Computed values

We ran DD-r²SCANH with spin-orbit coupling on Ruddlesden-Popper Ba2ZrO4 [I4/mmm] and found that its DD-r2SCANH minimum direct gap minus fundamental gap is 0.16 eV. We ran DD-r²SCANH with spin-orbit coupling on orthorhombic rubidium cyanate [Pbcm] and found that its DD-r2SCANH minimum direct gap minus fundamental gap is 0.00 eV. When PbFCl-type CaBrF [P4/nmm] is calculated with DD-r²SCANH with spin-orbit coupling, the DD-r2SCANH minimum direct gap minus fundamental gap is 0.00 eV. When CaAl2SiO6 [P21/c] is calculated with DD-r²SCANH, the DD-r2SCANH minimum direct gap minus fundamental gap is 0.00 eV. When TlCuPSe3 [P21/c] is calculated with DD-r²SCANH with spin-orbit coupling, the DD-r2SCANH minimum direct gap minus fundamental gap is 0.00 eV. We ran DD-r²SCANH with spin-orbit coupling on tetragonal ZrBa2S4 [I4/mmm] and found that its DD-r2SCANH minimum direct gap minus fundamental gap is 0.13 eV. When Na2WO4 [Fd-3m] is calculated with DD-r²SCANH with spin-orbit coupling, the DD-r2SCANH minimum direct gap minus fundamental gap is 0.00 eV. We ran DD-r²SCANH with spin-orbit coupling on orthorhombic distrontium cerate [Pbam] and found that its DD-r2SCANH minimum direct gap minus fundamental gap is 0.06 eV.